HISS run on Ta-W-Mo compound TaW₃Mo₄ in Pmmm, no. 47, +1.5% biaxial strain in the (100) plane finished: calculated VBM–CBM gap = 0.0 eV
SOGGA11 run on lithium barium aluminum antimonide LiBaAlSb₂ in I-4m2, no. 119 finished: atomic volume = 28 Å³/atom
HSEsol run on GaAl5PAs5 in P3m1 finished: calculated VBM–CBM gap = 2.0 eV
r2SCAN+D3(BJ) run on Cs2NaIrCl6 in Fm-3m, +0.8% uniaxial strain along [110] finished: static ε_r = 6
DFT-PBEsol run on tantalum titanium nitride Ta₃TiN₂ in P3m1, no. 156 finished: mass per unit volume = 13.27 g/cm³, nearest-neighbor distance averaged over all atoms = 2.134 Å, a-axis lattice constant = 3.050 Å, unit-cell edge length c = 9.614 Å, average distance from the Ti site to its 3 nearest neighbors = 2.095 Å
DFT-r2SCAN run on Cu3MoN4 in Pmn21 finished: lowest zone-centre optic mode frequency (negative when imaginary) = 87.08 cm^-1
MACE-MPA-0 (machine-learned potential) run on LaAu2Zn2 in I4/mmm, +1.5% uniaxial strain along [001] finished: atomic volume = 21 Å³/atom
PET-OMat-S (machine-learned potential) run on Al₆As₅P in P-4m2, no. 115, at 3 GPa finished: average lattice thermal conductivity at room temperature = 46.23 W m⁻¹ K⁻¹, phonon thermal conductivity κ_ph in the plane normal to c at room temperature = 50.44 W m⁻¹ K⁻¹, c-axis lattice thermal conductivity at room temperature = 37.80 W m⁻¹ K⁻¹, orientation-averaged phonon thermal conductivity at room temperature for isotopically pure material = 46.23 W m⁻¹ K⁻¹